Simulation summary

When Ca₃Ag₂Ga₉ (space group Immm) is calculated with OFR2, the density is 6.09 g/cm³ and the states at Fermi level is 0.18 per eV per atom.
When Sc₈Zr₄Ti₈N₁₉ (space group R3̄m) is calculated with DFT (r2SCAN), the density is 5.32 g/cm³, the energy above competing phases is 47 meV/atom, the cohesive energy is 6.70 eV/atom and the states at Fermi level is 0.33 per eV per atom.
When GaTaO₄ (space group I4₁md) is calculated with DFT (r2SCAN), the density is 8.00 g/cm³, the energy above competing phases is 39 meV/atom and the cohesive energy is 6.30 eV/atom.
When Pr₂Ni₂I (space group P6₃/mmc) is calculated with DFT (r2SCAN), the density is 6.92 g/cm³, the energy above competing phases is -72 meV/atom and the states at Fermi level is 0.90 per eV per atom.